Relaxed structures from a DFT study of MeOH adsorbed on fluorinated bixbyite Y2O3(111), with 9.3 F per nm²

They can include metastable forms and reference structures, such as a clean host or a free molecule. Learned potentials proposed many of the starting structures, and made any amorphous part.

A slab (CF18H4O64Y48), relaxed in r2SCAN+rVV10 with the first 40 atoms held:
135
Lattice="14.9658 0 0 -7.4829 12.9608 0 0 0 25" pbc="T T F"
O -0.028 6.558 5
O -1.793 9.699 5
O 1.81 9.658 5.001
O 3.585 6.307 5.317
O -3.818 6.697 5.316
O 0.222 12.912 5.317
O 9.199 3.11 5.449
O 7.665 6.412 5.45
O 10.955 0.029 5.457
O 5.573 3.434 5.451
O 2.027 3.454 5.459
O 9.457 9.473 5.458
Y 7.277 2.026 5.811
Y 9.565 5.29 5.811
Y 5.596 5.64 5.811
Y -0.003 8.639 5.75
Y -1.866 5.791 5.893
Y 3.393 8.45 5.894
Y -1.538 11.675 5.894
Y 11.103 2.109 6.04
Y 3.754 2.286 6.041
Y 1.62 5.535 6.039
Y 7.582 8.562 6.041
Y -3.504 8.785 6.039
Y 1.873 11.597 6.039
Y 0.318 2.337 6.259
Y -5.621 11.512 6.259
Y 5.294 12.068 6.259
O 1.976 0.774 6.368
O 13.301 1.325 6.368
O 7.161 10.857 6.368
O 5.379 0.816 6.641
O 11.563 4.25 6.64
O 5.496 7.889 6.642
O -0.355 4.382 6.806
O 3.86 10.463 6.805
O -3.515 11.072 6.805
O -1.696 7.598 7.076
O 1.743 7.694 7.076
O -0.058 10.624 7.076
O 7.552 2.28 7.986
O 5.681 5.307 7.972
O 9.225 5.392 7.983
O 11.056 1.89 8.207
O 3.578 2.444 8.213
O 7.792 8.618 8.212
O 1.984 5.157 8.348
O -4.044 8.646 8.346
O 2.048 12.114 8.343
O 0.323 2.217 8.428
O -5.743 11.555 8.418
O 5.407 12.132 8.424
Y 2.066 0.861 8.845
Y 11.04 4.176 8.835
Y 5.818 7.45 8.819
Y 5.591 1.317 8.902
Y 13.179 1.353 8.864
Y 7.2 10.74 8.857
Y 0.007 4.377 9.003
Y -3.713 10.755 8.994
Y 3.692 10.794 9.003
Y 9.128 1.184 9.128
Y 3.941 4.464 9.125
Y 9.359 7.296 9.129
Y 7.485 4.31 9.155
Y 1.858 7.302 9.196
Y -2.106 7.7 9.191
Y 0.235 10.918 9.188
O -3.503 12.892 9.612
F 0 0.006 9.703
O -1.966 3.467 9.683
O -0.195 6.565 9.683
O 1.923 9.537 9.705
O 5.447 9.507 9.671
O -1.735 9.842 9.683
O 7.259 0.04 9.756
O 11.286 6.229 9.829
O 3.919 6.672 9.83
O 5.683 3.283 9.904
O 9.341 3.305 9.959
O 7.416 6.411 9.966
O 1.937 1.198 11.14
O 7.596 10.671 11.149
O 12.924 0.991 11.156
O 0.193 4.285 11.285
O -3.927 10.685 11.312
O 3.765 11.024 11.327
O 9.449 0.939 11.397
O 3.561 4.27 11.366
O 9.381 7.711 11.377
O 1.82 7.455 11.512
O -1.958 7.653 11.509
O 0.083 10.828 11.485
O 5.569 1.135 11.585
F 11.193 4.293 11.647
F 5.661 7.57 11.647
O 7.478 4.278 11.704
Y 3.737 0.01 11.812
Y 5.623 9.828 11.825
Y 0.015 0.126 11.916
Y -1.722 3.147 11.899
Y -0.075 6.468 11.93
Y 1.901 9.693 11.947
Y -1.85 9.792 11.932
Y 7.416 0.009 11.981
Y 5.519 3.241 12.049
Y 3.645 6.404 12.019
Y -3.744 6.559 12.02
Y 9.3 3.132 12.097
Y 7.556 6.423 12.094
Y 9.308 9.756 12.243
Y 11.245 0.022 12.317
Y 1.76 3.142 12.318
O -0.082 2.047 12.916
F -1.842 5.314 12.935
F 3.807 8.732 12.927
F -0.009 8.655 13.035
F -1.993 11.822 12.995
F 5.838 11.838 13.001
F -5.704 11.992 13.023
F 11.319 2.234 13.082
F 5.483 5.457 13.087
F 9.433 5.516 13.112
F 7.434 8.697 13.138
F 7.649 1.993 13.195
F 3.623 2.126 13.193
F 1.856 5.337 13.228
F -3.836 8.657 13.226
F 1.91 11.741 13.236
O 3.731 12.857 14.693
H 3.089 12.189 14.961
H 12.917 0.849 15.251
C 12.267 0.071 15.646
H 5.359 12.112 15.763
H 11.86 0.392 16.605

A slab (CF18H4O64Y48), relaxed in r2SCAN+rVV10 with the first 40 atoms held:
135
Lattice="14.9658 0 0 -7.4829 12.9608 0 0 0 25" pbc="T T F"
O -0.028 6.558 5
O -1.793 9.699 5
O 1.81 9.658 5.001
O 3.585 6.307 5.317
O -3.818 6.697 5.316
O 0.222 12.912 5.317
O 9.199 3.11 5.449
O 7.665 6.412 5.45
O 10.955 0.029 5.457
O 5.573 3.434 5.451
O 2.027 3.454 5.459
O 9.457 9.473 5.458
Y 7.277 2.026 5.811
Y 9.565 5.29 5.811
Y 5.596 5.64 5.811
Y -0.003 8.639 5.75
Y -1.866 5.791 5.893
Y 3.393 8.45 5.894
Y -1.538 11.675 5.894
Y 11.103 2.109 6.04
Y 3.754 2.286 6.041
Y 1.62 5.535 6.039
Y 7.582 8.562 6.041
Y -3.504 8.785 6.039
Y 1.873 11.597 6.039
Y 0.318 2.337 6.259
Y -5.621 11.512 6.259
Y 5.294 12.068 6.259
O 1.976 0.774 6.368
O 13.301 1.325 6.368
O 7.161 10.857 6.368
O 5.379 0.816 6.641
O 11.563 4.25 6.64
O 5.496 7.889 6.642
O -0.355 4.382 6.806
O 3.86 10.463 6.805
O -3.515 11.072 6.805
O -1.696 7.598 7.076
O 1.743 7.694 7.076
O -0.058 10.624 7.076
O 7.546 2.289 7.985
O 5.677 5.309 7.973
O 9.227 5.397 7.981
O 11.055 1.893 8.202
O 3.574 2.446 8.217
O 7.796 8.619 8.212
O 1.982 5.157 8.35
O 2.052 12.116 8.337
O 0.32 2.216 8.427
O -4.038 8.644 8.353
O -5.744 11.553 8.421
O 5.406 12.132 8.42
Y 11.039 4.178 8.827
Y 5.82 7.449 8.82
Y 2.06 0.865 8.857
Y 5.586 1.321 8.912
Y 13.175 1.355 8.852
Y 7.199 10.741 8.855
Y 0.014 4.37 9.014
Y -3.712 10.757 8.997
Y 3.691 10.786 8.992
Y 9.123 1.187 9.11
Y 3.936 4.466 9.132
Y 9.362 7.297 9.134
Y 7.484 4.314 9.155
Y 1.854 7.305 9.195
Y -2.104 7.696 9.197
Y 0.237 10.917 9.186
O -3.516 12.895 9.613
O 7.26 0.034 9.737
F 14.961 0.005 9.698
O -1.969 3.474 9.681
O -0.195 6.554 9.692
O 1.921 9.541 9.699
O 5.454 9.507 9.668
O -1.729 9.841 9.692
O 11.286 6.217 9.846
O 3.917 6.674 9.825
O 5.678 3.296 9.904
O 9.346 3.313 9.958
O 7.42 6.413 9.966
O 12.9 0.993 11.122
O 1.913 1.199 11.169
O 7.58 10.692 11.169
O 0.191 4.261 11.318
O -3.928 10.686 11.315
O 3.766 11.016 11.294
O 9.442 0.944 11.363
O 3.553 4.275 11.386
O 9.384 7.716 11.38
O 5.58 1.136 11.534
O 1.82 7.482 11.494
O -1.957 7.654 11.515
O 0.099 10.839 11.501
F 5.665 7.577 11.63
O 7.481 4.279 11.7
F 11.199 4.264 11.708
Y 3.736 0.023 11.815
Y 5.618 9.828 11.825
Y 0.005 0.102 11.909
Y -1.734 3.143 11.888
Y -0.063 6.47 11.936
Y 1.91 9.7 11.948
Y -1.845 9.794 11.937
Y 7.41 0.019 11.964
Y 5.521 3.238 12.046
Y 3.645 6.423 12.014
Y -3.742 6.561 12.031
Y 9.289 3.128 12.094
Y 7.555 6.426 12.096
Y 11.23 0.01 12.253
Y 9.312 9.759 12.251
Y 1.788 3.166 12.396
O -0.171 1.993 12.945
F 3.812 8.731 12.914
F -1.831 5.314 12.95
F -0.006 8.657 13.033
F -1.991 11.838 12.98
F 5.748 11.866 13.013
F -5.713 11.987 13.025
F 3.69 2.091 13.141
F 11.265 2.134 13.14
F 5.49 5.471 13.075
F 9.428 5.522 13.111
F 7.43 8.696 13.128
F 7.634 1.992 13.18
F 1.855 5.436 13.193
F -3.836 8.659 13.231
F 2.025 11.809 13.23
H 0.478 2.507 14.376
O 1.251 3.027 14.743
H -0.064 4.579 15.218
C 0.793 4.039 15.634
H 1.606 4.747 15.785
H 0.51 3.599 16.593

A slab (CF18H4O64Y48), relaxed in r2SCAN+rVV10 with the first 40 atoms held:
135
Lattice="14.9658 0 0 -7.4829 12.9608 0 0 0 25" pbc="T T F"
O -0.028 6.558 5
O -1.793 9.699 5
O 1.81 9.658 5.001
O 3.585 6.307 5.317
O -3.818 6.697 5.316
O 0.222 12.912 5.317
O 9.199 3.11 5.449
O 7.665 6.412 5.45
O 10.955 0.029 5.457
O 5.573 3.434 5.451
O 2.027 3.454 5.459
O 9.457 9.473 5.458
Y 7.277 2.026 5.811
Y 9.565 5.29 5.811
Y 5.596 5.64 5.811
Y -0.003 8.639 5.75
Y -1.866 5.791 5.893
Y 3.393 8.45 5.894
Y -1.538 11.675 5.894
Y 11.103 2.109 6.04
Y 3.754 2.286 6.041
Y 1.62 5.535 6.039
Y 7.582 8.562 6.041
Y -3.504 8.785 6.039
Y 1.873 11.597 6.039
Y 0.318 2.337 6.259
Y -5.621 11.512 6.259
Y 5.294 12.068 6.259
O 1.976 0.774 6.368
O 13.301 1.325 6.368
O 7.161 10.857 6.368
O 5.379 0.816 6.641
O 11.563 4.25 6.64
O 5.496 7.889 6.642
O -0.355 4.382 6.806
O 3.86 10.463 6.805
O -3.515 11.072 6.805
O -1.696 7.598 7.076
O 1.743 7.694 7.076
O -0.058 10.624 7.076
O 7.552 2.28 7.986
O 5.681 5.307 7.972
O 9.225 5.392 7.983
O 11.056 1.89 8.207
O 3.578 2.445 8.213
O 7.792 8.618 8.212
O 1.984 5.157 8.348
O -4.044 8.646 8.346
O 2.048 12.114 8.343
O 0.323 2.217 8.428
O -5.743 11.555 8.418
O 5.407 12.133 8.424
Y 2.066 0.861 8.845
Y 11.04 4.176 8.835
Y 5.819 7.45 8.819
Y 5.591 1.318 8.902
Y 13.179 1.353 8.864
Y 7.2 10.74 8.857
Y 0.007 4.377 9.003
Y -3.713 10.755 8.994
Y 3.692 10.794 9.003
Y 9.128 1.184 9.128
Y 3.941 4.464 9.125
Y 9.359 7.296 9.129
Y 7.485 4.31 9.155
Y 1.858 7.302 9.196
Y -2.106 7.7 9.191
Y 0.235 10.918 9.188
O -3.503 12.892 9.612
F 0 0.006 9.703
O -1.966 3.467 9.683
O -0.195 6.566 9.683
O 1.923 9.537 9.705
O 5.447 9.507 9.671
O -1.735 9.842 9.683
O 7.259 0.04 9.756
O 11.286 6.229 9.829
O 3.919 6.672 9.83
O 5.683 3.284 9.905
O 9.341 3.305 9.959
O 7.416 6.411 9.966
O 1.937 1.198 11.14
O 7.596 10.671 11.15
O 12.925 0.991 11.156
O 0.194 4.285 11.285
O -3.927 10.686 11.312
O 3.765 11.024 11.327
O 9.449 0.94 11.396
O 3.561 4.27 11.366
O 9.381 7.711 11.377
O 1.82 7.456 11.512
O -1.958 7.654 11.509
O 0.083 10.828 11.485
O 5.569 1.135 11.585
F 11.192 4.294 11.647
F 5.661 7.571 11.647
O 7.478 4.278 11.704
Y 3.738 0.01 11.812
Y 5.623 9.828 11.825
Y 0.015 0.126 11.916
Y -1.722 3.148 11.898
Y -0.075 6.468 11.93
Y 1.901 9.693 11.947
Y -1.85 9.792 11.932
Y 7.416 0.009 11.981
Y 5.519 3.242 12.049
Y 3.645 6.404 12.019
Y -3.744 6.56 12.02
Y 9.3 3.132 12.096
Y 7.557 6.423 12.094
Y 9.308 9.756 12.243
Y 11.245 0.022 12.316
Y 1.76 3.142 12.318
O -0.082 2.047 12.916
F -1.842 5.314 12.935
F 3.807 8.732 12.927
F -0.008 8.655 13.035
F -1.993 11.822 12.995
F 5.838 11.838 13.002
F -5.704 11.992 13.023
F 11.32 2.235 13.081
F 5.483 5.458 13.087
F 9.433 5.517 13.112
F 7.434 8.697 13.137
F 7.649 1.993 13.195
F 3.623 2.126 13.193
F 1.856 5.337 13.228
F -3.836 8.657 13.226
F 1.91 11.741 13.236
O 3.728 12.863 14.693
H 3.087 12.195 14.961
H 12.911 0.86 15.251
C 12.262 0.082 15.648
H 5.355 12.124 15.77
H 11.852 0.406 16.605

A slab (CF18H4O64Y48), relaxed in r2SCAN+rVV10 with the first 40 atoms held:
135
Lattice="14.9658 0 0 -7.4829 12.9608 0 0 0 25" pbc="T T F"
O -0.028 6.558 5
O -1.793 9.699 5
O 1.81 9.658 5.001
O 3.585 6.307 5.317
O -3.818 6.697 5.316
O 0.222 12.912 5.317
O 9.199 3.11 5.449
O 7.665 6.412 5.45
O 10.955 0.029 5.457
O 5.573 3.434 5.451
O 2.027 3.454 5.459
O 9.457 9.473 5.458
Y 7.277 2.026 5.811
Y 9.565 5.29 5.811
Y 5.596 5.64 5.811
Y -0.003 8.639 5.75
Y -1.866 5.791 5.893
Y 3.393 8.45 5.894
Y -1.538 11.675 5.894
Y 11.103 2.109 6.04
Y 3.754 2.286 6.041
Y 1.62 5.535 6.039
Y 7.582 8.562 6.041
Y -3.504 8.785 6.039
Y 1.873 11.597 6.039
Y 0.318 2.337 6.259
Y -5.621 11.512 6.259
Y 5.294 12.068 6.259
O 1.976 0.774 6.368
O 13.301 1.325 6.368
O 7.161 10.857 6.368
O 5.379 0.816 6.641
O 11.563 4.25 6.64
O 5.496 7.889 6.642
O -0.355 4.382 6.806
O 3.86 10.463 6.805
O -3.515 11.072 6.805
O -1.696 7.598 7.076
O 1.743 7.694 7.076
O -0.058 10.624 7.076
O 7.546 2.289 7.984
O 5.677 5.309 7.973
O 9.228 5.398 7.981
O 11.055 1.893 8.201
O 3.574 2.446 8.216
O 7.795 8.62 8.212
O 1.982 5.157 8.35
O 2.052 12.115 8.337
O 0.32 2.216 8.426
O -4.038 8.644 8.352
O -5.744 11.553 8.421
O 5.407 12.132 8.42
Y 11.04 4.179 8.828
Y 5.819 7.449 8.82
Y 2.061 0.865 8.855
Y 5.587 1.321 8.91
Y 13.175 1.357 8.852
Y 7.199 10.741 8.854
Y 0.013 4.37 9.016
Y -3.712 10.756 8.995
Y 3.691 10.786 8.992
Y 9.123 1.187 9.109
Y 3.937 4.466 9.133
Y 9.362 7.298 9.133
Y 7.485 4.316 9.153
Y 1.854 7.304 9.197
Y -2.103 7.695 9.198
Y 0.238 10.916 9.186
O -3.515 12.895 9.61
F -0.003 0.006 9.694
O 7.26 0.033 9.736
O -1.97 3.473 9.681
O -0.194 6.553 9.694
O 1.921 9.54 9.7
O 5.455 9.507 9.67
O -1.73 9.842 9.692
O 11.286 6.219 9.845
O 3.916 6.672 9.829
O 5.681 3.295 9.901
O 9.345 3.312 9.955
O 7.42 6.415 9.965
O 12.9 0.992 11.123
O 1.916 1.199 11.171
O 7.58 10.697 11.171
O 0.189 4.256 11.315
O -3.93 10.69 11.315
O 3.766 11.017 11.295
O 9.441 0.944 11.362
O 3.556 4.268 11.386
O 9.383 7.72 11.379
O 5.58 1.135 11.531
O 1.82 7.481 11.496
O -1.957 7.656 11.515
O 0.098 10.841 11.5
F 5.664 7.576 11.634
O 7.482 4.281 11.697
F 11.194 4.262 11.699
Y 3.739 0.021 11.808
Y 5.617 9.828 11.827
Y -0.001 0.103 11.903
Y -1.734 3.147 11.892
Y -0.062 6.465 11.943
Y 1.908 9.699 11.949
Y -1.845 9.794 11.938
Y 7.412 0.018 11.963
Y 5.526 3.239 12.043
Y 3.642 6.418 12.019
Y -3.74 6.56 12.03
Y 9.289 3.128 12.092
Y 7.555 6.427 12.095
Y 11.229 0.011 12.253
Y 9.311 9.76 12.251
Y 1.79 3.163 12.395
O -0.172 1.994 12.945
F -1.844 5.317 12.931
F 3.812 8.733 12.914
F -0.007 8.661 13.031
F -1.993 11.84 12.983
F 5.749 11.868 13.015
F -5.714 11.995 13.039
F 11.261 2.134 13.138
F 5.491 5.466 13.075
F 9.428 5.523 13.109
F 7.43 8.699 13.129
F 7.628 1.994 13.177
F 3.7 2.089 13.153
F 1.85 5.423 13.181
F -3.837 8.664 13.23
F 2.021 11.812 13.229
H 0.55 2.38 14.368
O 1.351 2.85 14.746
H 2.145 0.994 15.279
C 2.031 2.008 15.673
H 3.02 2.426 15.845
H 1.485 1.971 16.619

A slab (CF18H4O64Y48), relaxed in r2SCAN+rVV10 with the first 40 atoms held:
135
Lattice="14.9658 0 0 -7.4829 12.9608 0 0 0 25" pbc="T T F"
O -0.028 6.558 5
O -1.793 9.699 5
O 1.81 9.658 5.001
O 3.585 6.307 5.317
O -3.818 6.697 5.316
O 0.222 12.912 5.317
O 9.199 3.11 5.449
O 7.665 6.412 5.45
O 10.955 0.029 5.457
O 5.573 3.434 5.451
O 2.027 3.454 5.459
O 9.457 9.473 5.458
Y 7.277 2.026 5.811
Y 9.565 5.29 5.811
Y 5.596 5.64 5.811
Y -0.003 8.639 5.75
Y -1.866 5.791 5.893
Y 3.393 8.45 5.894
Y -1.538 11.675 5.894
Y 11.103 2.109 6.04
Y 3.754 2.286 6.041
Y 1.62 5.535 6.039
Y 7.582 8.562 6.041
Y -3.504 8.785 6.039
Y 1.873 11.597 6.039
Y 0.318 2.337 6.259
Y -5.621 11.512 6.259
Y 5.294 12.068 6.259
O 1.976 0.774 6.368
O 13.301 1.325 6.368
O 7.161 10.857 6.368
O 5.379 0.816 6.641
O 11.563 4.25 6.64
O 5.496 7.889 6.642
O -0.355 4.382 6.806
O 3.86 10.463 6.805
O -3.515 11.072 6.805
O -1.696 7.598 7.076
O 1.743 7.694 7.076
O -0.058 10.624 7.076
O 7.547 2.286 7.985
O 5.679 5.309 7.972
O 9.227 5.396 7.982
O 11.056 1.891 8.204
O 3.575 2.445 8.214
O 7.795 8.62 8.213
O 1.981 5.157 8.347
O 2.05 12.113 8.34
O 0.32 2.216 8.427
O -4.039 8.644 8.351
O -5.744 11.553 8.42
O 5.407 12.132 8.423
Y 2.063 0.862 8.847
Y 11.039 4.178 8.83
Y 5.82 7.449 8.821
Y 5.587 1.32 8.907
Y 13.177 1.355 8.857
Y 7.199 10.741 8.858
Y 0.009 4.375 9.007
Y -3.711 10.755 8.996
Y 3.692 10.785 8.995
Y 9.124 1.186 9.113
Y 3.938 4.466 9.126
Y 9.361 7.297 9.133
Y 7.485 4.313 9.156
Y 1.855 7.303 9.197
Y -2.105 7.697 9.196
Y 0.238 10.917 9.189
O -3.511 12.893 9.61
F -0.002 0.006 9.7
O 7.257 0.036 9.744
O -1.969 3.472 9.684
O -0.195 6.559 9.69
O 1.921 9.536 9.706
O 5.456 9.507 9.672
O -1.729 9.842 9.691
O 11.286 6.219 9.844
O 3.917 6.672 9.828
O 5.679 3.291 9.902
O 9.345 3.311 9.957
O 7.42 6.414 9.965
O 12.918 0.998 11.14
O 1.922 1.2 11.149
O 7.582 10.697 11.172
O 0.193 4.267 11.294
O -3.929 10.685 11.312
O 3.768 11.019 11.296
O 9.445 0.943 11.366
O 3.552 4.268 11.37
O 9.383 7.718 11.379
O 1.821 7.464 11.508
O -1.958 7.655 11.511
O 0.099 10.84 11.502
O 5.57 1.137 11.555
F 5.661 7.571 11.634
O 7.478 4.279 11.696
F 11.198 4.263 11.692
Y 3.736 0.013 11.811
Y 5.619 9.827 11.829
Y 0.007 0.107 11.911
Y -1.727 3.151 11.893
Y -0.071 6.469 11.937
Y -1.845 9.793 11.938
Y 7.411 0.019 11.97
Y 5.52 3.241 12.045
Y 3.644 6.41 12.017
Y -3.741 6.559 12.03
Y 1.909 9.697 11.954
Y 9.291 3.13 12.096
Y 7.555 6.426 12.095
Y 11.231 0.011 12.262
Y 1.769 3.145 12.34
Y 9.312 9.758 12.255
O -0.102 2.034 12.926
F -1.838 5.315 12.921
F 3.812 8.73 12.909
F -0.007 8.657 13.024
F -1.994 11.834 12.979
F 5.756 11.871 13.009
F -5.702 12 13.016
F 11.274 2.14 13.127
F 5.485 5.459 13.073
F 9.428 5.516 13.1
F 7.428 8.696 13.121
F 7.636 1.994 13.176
F 3.652 2.114 13.167
F 1.848 5.361 13.21
F -3.832 8.662 13.223
F 2.022 11.808 13.225
H -0.219 2.039 14.672
H 1.438 3.615 15.096
H 2.029 1.917 15.164
O 0.004 2.181 15.617
C 1.33 2.64 15.611
H 1.647 2.808 16.641
